Simulation summary

Task: estimate the OFR2 result for rutile ruthenium dioxide (+6.75% shear strain between [100] and [001]).
Answer: average DOS within approximately ±0.2 eV of the Fermi level 0.560 states/eV per atom, E(ε) − E(0) 16.78 meV/atom and shear stress component 7.710 GPa

Task: estimate the rVV10 result for C8H4Cr2Te8P2 (space group Cmce, no. 64) (remark: without LO-TO splitting).
Answer: highest Γ-point phonon frequency 2337 cm⁻¹

Q: What does EAM (force field) give for FeCoPtNi (space group Pmmm, no. 47) (+0.5% uniaxial strain along [010])?
A: The E(ε) − E(0) is 0.067 meV/atom and the axial stress under uniaxial loading (tensile positive) is 0.360 GPa.

Task: estimate the DFT-PBEsol result for Sr8CuN4 (space group R-3m, no. 166).
Answer: average DOS within approximately ±0.4 eV of the Fermi level 0.286 states/eV per atom

Task: estimate the DFT-HSE06 result for K2RbAsF6 (space group Fm-3m, no. 225).
Answer: formation energy -2.49 eV per atom

Task: estimate the DFT-PBEsol result for CsSrBr3 (space group P4/mbm).
Answer: optical transition energy (median) 8.229 eV

Task: estimate the DFT-r2SCAN result for Fe4PdPtB4 (space group P4/m, no. 83) (spins alternating (001) planes).
Answer: average DOS within approximately ±0.4 eV of the Fermi level 0.576 states/eV per atom, maximum atom-resolved spin moment 2.726 μ_B and energy relative to the ferromagnetically initialized state 14.85 meV per Fe atom

Q: What does DFT-PBEsol give for V2Mn2FeAl (space group Cmcm)?
A: The minimum optical phonon frequency ω_min at the Γ point (imaginary modes negative) is 92.26 cm⁻¹.

Q: What does rVV10 give for Na2H11PO8 (space group Pmn21) (+3% uniaxial strain along [100])?
A: The E(ε) − E(0) is 1.120 meV/atom and the axial stress under uniaxial loading (tensile positive) is 1.254 GPa.

Q: What does rev-vdW-DF2 give for SnPt3S4Se4 (space group P3m1) (at 2 GPa)?
A: The average DOS within approximately ±0.4 eV of the Fermi level is 0.227 states/eV per atom.

Q: What does DFT-PBEsol give for gallium niobate (GaNbO4) (space group Pnc2, no. 30)?
A: The compression modulus is 189 GPa.

Q: What does HSE12s give for BaNbS3 (space group Pm-3m, no. 221) (+1% biaxial strain in the (001) plane)?
A: The average volume per atom is 23.0 Å³ per atom.

Task: estimate the DFT-PBEsol result for Ca4BiSe2Cl (space group I4/mmm, no. 139).
Answer: average volume per atom 27.2 Å³ per atom

Task: estimate the DFT-PBEsol result for CrRu2MgZn (space group Pmmn, no. 59).
Answer: average volume per atom 13.8 Å³ per atom

Task: estimate the SevenNet-l3i5 (machine-learned potential) result for In2CN2O2 (space group P-3m1, no. 164).
Answer: average volume per atom 13.0 Å³ per atom

Task: estimate the SevenNet-0 (machine-learned potential) result for Nb4W2PtCu (space group R-3m).
Answer: isotropic shear modulus μ (Hill approximation) 15.54 GPa, polycrystalline Young's modulus (Hill) 45.47 GPa, elastic stiffness coefficient c11 243.6 GPa, elastic stiffness coefficient c12 187.7 GPa, elastic stiffness coefficient c13 178.9 GPa and elastic stiffness coefficient c33 258.1 GPa